Simulation summary

HSE06 + one-dimensional multiphonon theory predicts that Sn on Hf's site next to interstitial H in monoclinic HfO2 (space group P21/c) (net spin 0 μB at charge -1 and 1 μB at charge -2, in a metastable form at charge -2) (remark: one charge is never the lowest (negative U); the pair isn't bound at some charges; from an extrapolated curve; such values missed their lab check badly, and real capture can be far faster) has a direct non-radiative multiphonon capture cross-section for electrons at 300 K, defect initially in charge state -1 of 1.8e-17 cm², a direct non-radiative multiphonon capture cross-section for electrons at 150 K, defect initially in charge state -1 of 2.3e-18 cm², a direct non-radiative multiphonon capture cross-section for electrons at 450 K, defect initially in charge state -1 of 5.2e-17 cm², a C_n (300 K, direct multiphonon capture, defect charge q = -1 before capture) of 1.6e-10 cm³/s and an activation energy of the electron capture cross-section near 300 K, charge state -1 of 0.07 eV. DFT-r2SCAN predicts that an In atom (bonded to 6 O at 2.09 to 2.39 Å) in amorphous indium-gallium oxide (2:1 In:Ga) (sample 7, generated by quenching, no defect introduced) (remark: such values missed their lab check, which had only other elements; a learned potential made the glass) has a ¹¹⁵In quadrupolar coupling constant C_Q of 92 MHz and a quadrupolar asymmetry of 0.68. r2SCAN with a full core hole predicts that an O atom (neighbours In at 2.10 Å (which has 6 O), In at 2.15 Å (5 O), In at 2.15 Å (6 O), In at 2.34 Å (6 O)) in amorphous indium-zinc oxide (5:1 In:Zn) (sample 4, generated by quenching, no defect introduced, smeared by 1 eV, energy axis anchored to the peak position measured for ZnO) (remark: not checked against measurements; a learned potential made the glass) has a X-ray absorption cross-section σ at O K-edge peak 1 of 3 of 1.19 Mb, an O K-edge XAS peak cross-section (peak 2 of 3) of 0.74 Mb and a maximum cross-section of the 3rd of 3 peaks in the O K-edge absorption spectrum of 0.71 Mb. rev-vdW-DF2//r2SCAN+rVV10 gives the reaction HCl(g) → HCl(surface, split or whole) on α-quartz SiO2(10-10) with 7.6 vicinal silanols per nm², after adsorbing 0.8 HCl per nm² (1.31 nm² cell) (remark: not checked against measurements) a mean ΔE_rxn from zero up to this coverage of -0.37 eV. LAK on r2SCAN geometries predicts that an O atom (bonded to 1 In, 1 Ga and 2 Zn; 2.95 Å from the defect) at an O vacancy (charge +2; the missing O was bonded to 1 In, 1 Ga and 1 Zn; nearest metals Ga at 2.4 Å, In at 2.5 Å, Zn at 2.6 Å, Ga at 2.8 Å and Zn at 3.3 Å) in a-InGaZnO₄ (low density, 5.24 g/cc) (remark: such values missed their lab check; a learned potential made the glass) has a ¹⁷O C_Q of 2.88 MHz. HISS gives Pd on Zr's site in monoclinic ZrO2 (space group P21/c) (net spin 1 μB at charge +1 and 0 μB at charge 0) (remark: the same atoms are lower as another defect) a configuration-coordinate difference ΔQ between the q = +1 and q = 0 equilibrium geometries of 2.76 amu^½ Å and a maximum displacement of any atom between the q = +1 and q = 0 geometries of 0.18 angstrom. HSE06 on r2SCAN geometries predicts that an O atom (bonded to 2 In and 1 Ga at 1.87 to 2.16 Å) in amorphous indium-gallium oxide (3:1 In:Ga) (sample 8, generated by quenching, no defect introduced) (remark: such values missed their lab check; a learned potential made the glass) has a ¹⁷O C_Q of 4.41 MHz. DFT-PBEsol predicts that TaAl3 (space group I4/mmm) (D022 structure, in hydrostatic tension) has a hydrostatic stress σ_h (tension positive) at 12% average linear strain of 22.9 GPa, a hydrostatic stress σ_h (tension positive) at 14% average linear strain of 23.5 GPa, a hydrostatic stress σ_h (tension positive) at 16% average linear strain of 23.6 GPa, a hydrostatic stress σ_h (tension positive) at 18% average linear strain of 23.3 GPa and a hydrostatic stress σ_h (tension positive) at 20% average linear strain of 22.7 GPa. DFT-r2SCAN predicts that an O atom (bonded to 2 In and 2 Zn; 3.14 Å from the defect) at an O vacancy holding two H (charge 0; as two H on metals; the missing O was bonded to 3 In; nearest metals In at 1.9 Å, In at 2.3 Å, In at 2.4 Å, Zn at 3.2 Å and Zn at 3.3 Å) in amorphous indium-zinc oxide (1:1 In:Zn) (remark: not checked against measurements; a learned potential made the glass; includes a lasting rearrangement of the glass; with the core hole its sign may differ) has an initial-state O 1s core-level binding energy shift relative to the O average in the defect-free film of 0.24 eV and an initial-state O 1s core-level binding energy shift relative to the same atom in the defect-free structure of -0.20 eV. ωB97M-V/C-PCM//B3LYP-D4 gives H₂SO₄-mediated Si–O bond scission in the SiO₂ model cluster SiF₃-OSiH₃ in water (associative mechanism, 3 additional explicit waters, preformed etchant complex at 1 mol/L) (remark: this method missed its lab check) a Gibbs free energy of the first transition state (Si-O bond formation) relative to the separated reactants at 25 °C of 39.7 kJ/mol and a ΔG(INT1, adduct) at 25 °C relative to separated reactants of 35.8 kJ/mol. DFT-r2SCAN predicts that an O atom (bonded to 4 Zn at 1.97 to 2.05 Å) in amorphous indium-zinc oxide (1:5 In:Zn) (sample 5, generated by quenching, no defect introduced) (remark: such values missed their lab check; a learned potential made the glass) has a ¹⁷O C_Q of 4.35 MHz and a quadrupolar asymmetry of 0.61. TASK on r2SCAN geometries gives AlAs (F-43m) with Se on 6.25% of the As sites (1.4×10²¹ cm⁻³) (periodic array of neutral dopants, at the undoped r2SCAN lattice, no spin-orbit coupling) (remark: not checked against measurements) a doped-to-undoped band velocity ratio at the Fermi surface, corrected for supercell band folding of 1.03, a Bloch spectral weight of the unfolded band at the Fermi level E_F of 96 %, a selenium admixture in the band at the Fermi energy of 4.4 % and a replaced-atom character of the undoped band at the Fermi surface of 2.4 %. HISS gives a nearest-neighbor V_O–V_Zr pair in HfZrO₄ (space group Pc, no. 7) (O site, 2 Hf + 1 Zr neighbours at a mean 2.11 Å, net moment 0 μB at charge +2 and 1 μB at charge +1, metastable form at charge +2) (remark: a lower electronic state was found) a configuration-coordinate difference ΔQ between the q = +2 and q = +1 equilibrium geometries of 5.80 amu^½ Å and a maximum displacement of any atom between the q = +2 and q = +1 geometries of 1.13 angstrom. r2SCAN on HSE06 geometries gives a Pt_Al center in corundum (Al₂O₃) (charge 0, spin 1/2, about C1 symmetry, nucleus: O with 3 Al at 1.87 to 2.04 Å and 1 Pt at 2.03 Å, 2.03 Å from the atom with the most spin) a quadrupolar coupling constant χ of oxygen-17 of -4.29 MHz and a net spin within the atom's Voronoi cell of 0.016 electrons. DFT-r2SCAN predicts that Sn-decorated (21-31) twin boundary in hcp Ru (0.93 nm² per solute atom) (remark: not checked against measurements; the host has moments that may be an artifact) has a surface segregation energy from a substitutional site in bulk Ru, solute at its most stable site on either fracture surface (negative if bound) of -3.10 eV. a mean-field microkinetic model on rev-vdW-DF2 (worse than guessing on published processes) gives thermal ALD of CoSi2 on Co/Si-terminated CoSi2(110) from Co(iPr-amd)2, then SiCl4, then H2 (doses: 10 Pa for 2 s then 100 Pa for 10 s then 100 Pa for 10 s, with 5 s purges, iPr-amd: N,N'-diisopropylacetamidinate) (remark: this model missed its lab check; the precursor already loosens a ligand as it lands; the model has no sink for the precursor's carbon, so any that stays limits growth; some by-products' volatility is assumed; no growth of CoSi2, with solid Si3N4 favoured; that may be false, as this functional puts deposition too far uphill; not yet steady) a net growth per cycle of cobalt at a deposition temperature of 300 °C of 0.0086 atoms/nm² and a net growth per cycle of silicon at a deposition temperature of 300 °C of 0.017 atoms/nm². RPBE predicts that CoSi (space group P213) (B20 structure, in tension along [100], other stresses relaxed) has a true stress σ at a tensile strain of 15% of 18.4 GPa, a true stress σ at a tensile strain of 17.5% of 19.5 GPa, a true stress σ at a tensile strain of 20% of 20.5 GPa, a true stress σ at a tensile strain of 22.5% of 21.1 GPa, a true stress σ at a tensile strain of 25% of 21.3 GPa and a true stress σ at a tensile strain of 27.5% of 21.1 GPa. RPBE gives Cu migration in bulk Rh (remark: the same calculation in r2SCAN missed its lab check) an activation energy for migration of the Cu–vacancy pair on Rh sites of 1.54 eV. RPBE//rev-vdW-DF2 predicts that the reaction Ti(N(CH3)2)3(Cp)* + H* → Ti(N(CH3)2)2(Cp)* + HN(CH3)2* on N/Ti-terminated TiN(100) has an activation barrier from reactants adsorbed at infinite separation of 0.99 eV. r2SCAN ΔSCF on r2SCAN+rVV10 geometries predicts that a surface Ta atom (bonded to 3 N, and to 2 O and Cl of the adsorbate; level with the adsorbate-free surface's top heavy atom) beside reacted MoO2Cl2 (split into ClMo (on Ta), 2 × O (on Ta) and Cl (on Ta)) on bare θ-TaN(0001), ending in Ta (coverage 1.12 × 10¹⁴ cm⁻²) (remark: its lab check passed, but had no case like this; the surface is metastable, as it has a lower form; its calibration, in a metal, may not carry over; other products may be lower) has a Ta 4f7/2 binding energy (referenced to the Fermi level, calibrated to one measured line) of 23.47 eV. transition-state theory on PBEsol with r2SCAN+rVV10's prefactor gives a single W adatom on Mo(110) with Pd in a quarter of its top layer (remark: not checked against measurements; the added element's arrangement is assumed) a single-path hopping rate in the most favourable direction at 25 °C of 1e-10 s⁻¹, a single-path hopping rate in the most favourable direction at 100 °C of 3e-06 s⁻¹, a single-path hopping rate in the most favourable direction at 250 °C of 0.37 s⁻¹ and a single-path hopping rate in the most favourable direction at 400 °C of 250 s⁻¹. DFT-HSE06 predicts that a nearest-neighbor N_O–V_O pair in cubic Sc₂O₃ (space group Ia-3, no. 206) (global-minimum configuration found for each charge state) (remark: the supercell may bias an open shell's anisotropy; not checked against measurements) has a (dE_f/dε_∥)_min over orientations, (001) biaxial strain, tension positive, q = 0 of -41 meV/%, a biaxial strain coefficient of the defect formation energy ((001) plane, tensile positive), highest value over all orientations, charge state 0 of -28 meV/%, a strain sensitivity of the defect formation energy under [110] uniaxial tensile stress, signed minimum over orientations (q = 0) of -31 meV/% and a maximum ∂E_form/∂ε over orientations, uniaxial tension along [110] with lateral relaxation, charge state 0 of 0 meV/%. transition-state theory on r2SCAN+rVV10 predicts that the reaction N-H* + AlH3(NMe3) → N-AlH2(NMe3)* + H2 (first ligand exchange) on NH₂/H-terminated AlN(10-10) (one NH₂ per surface Al, one H per surface N) (computational cell spanning 0.93 nm^2) (remark: this method missed its lab check on barriers; a higher saddle may lie on the way; a lower path may exist) has a log10(k_f/s⁻¹) at 100 °C starting from the adsorbed pre-reaction complex of 0.2, a log10(k_f/s⁻¹) at 200 °C starting from the adsorbed pre-reaction complex of 2.8, a log10(k_f/s⁻¹) at 300 °C starting from the adsorbed pre-reaction complex of 4.5 and a log10(k_f/s⁻¹) at 400 °C starting from the adsorbed pre-reaction complex of 5.7. r2SCAN+rVV10 predicts that Al₀.₇₅Sc₀.₂₅N in the layered hexagonal phase constrained flat, with anion-site O at 6.25% and compensating cation vacancies at 2.08% of cation sites (pinned to the wurtzite polymorph's (0001) surface mesh, biaxial in-plane strain of +2%, cation disorder from a single Al₃₅Sc₁₂N₄₅O₃ SQS) (remark: not checked against measurements) has an a-axis length of 3.286 angstrom and a lattice constant c of 4.370 angstrom. DFT-HSE06 gives a nearest-neighbor Cd_Ga–Mg_Ga pair in wurtzite GaN (space group P6₃mc, no. 186) (total magnetic moment 2 μB for q = 0 and 1 μB for q = -1) a configuration-coordinate difference ΔQ between the q = 0 and q = -1 equilibrium geometries of 1.24 amu^½ Å and a maximum displacement of any atom between the q = 0 and q = -1 geometries of 0.06 angstrom. DFT-r2SCAN predicts that an In atom (bonded to 6 O; 3.13 Å from the defect) at an O vacancy holding two H (charge 0; as two H on metals; the missing O was bonded to 1 In and 2 Ga; nearest metals Ga at 2.1 Å, In at 2.1 Å, Ga at 2.4 Å, Ga at 3.2 Å and In at 3.7 Å) in a-In–Ga–Zn–O with cation ratio In:Ga:Zn = 3:2:1 (remark: such values missed their lab check, which had only other elements; a learned potential made the glass; the sign means little, as η is near 1) has a ¹¹⁵In quadrupolar coupling constant C_Q of 180 MHz and a quadrupolar asymmetry of 0.90. DFT-r2SCAN gives Mo3Si (space group Pm-3n) a mean net Bader charge per Mo atom of 0.21 e and a mean net Bader charge per Si atom of -0.62 e. r2SCAN+rVV10 gives the reaction 1/2 Br2(g) → Br(surface) on tungsten (110) surface, bare before adsorption, with 1.2 × 10¹⁴ Br atoms/cm² adsorbed (in-plane supercell area: 0.85 nm2) (remark: this method missed its lab check) a mean ΔE_rxn from zero up to this coverage of -2.90 eV. DFT-HSE06 gives vanadium (V, which isn't a vacancy) on Sb's site in orthorhombic Sb2Se3 (space group Pnma) (on the 4c site with 5 Se neighbours at a mean 2.84 Å) (remark: less sure for a partly filled d or f shell; a charge may not be stable; this method missed its lab check) a double acceptor level (-1/-2) above E_v of 1.40 eV and a double acceptor level (-1/-2) below E_c of 0.04 eV. r2SCAN+rVV10 gives Sc-doped tetragonal (P42/nmc) Hf₀.₅Zr₀.₅O₂ with Sc on 12.5% of cation sites and compensating vacancies on 3.12% of O sites (coherent with the (001) plane of the polar phase at -2% biaxial strain, in its own most stable orientation, one SQS supercell (Hf₁₄Zr₁₄Sc₄O₆₂)) a mean bond length around O of 2.145 angstrom. r2SCAN+rVV10 predicts that the reaction Si-C + H2S → Si-SH + H-C of one molecule with one Si-C bond in non-crystalline SiOCN with 11 atom % H (represented by Si₄₀O₄₀N₁₈C₁₀H₁₄) (at one 1.86 Å bond picked as typical, with the attacked Si bonded to 2 O, 1 N and 1 C, and the leaving C to 2 H and 2 Si at angles of 109°, 110° and 112° to the bond, in the product) (remark: the glass is a bond-switching model) has a net atomic charge on the attacked Si (Bader) of 3.10 e, a net atomic charge of the leaving C from Bader analysis of -0.75 e, a net Bader charge on the reacting molecule's S of -0.68 e and a Bader charge q(H) of the transferred atom of 0.04 e. DFT-r2SCAN gives a vanadium substitutional on magnesium in MgO (space group Fm-3m, no. 225) (charge state +3) a ⟨q_Bader⟩ over 6 O atoms at 1.9 Å from the defect centre of -1.41 e and a ⟨q_Bader⟩ over 9 Mg atoms at 3.0 Å from the defect centre of 1.67 e.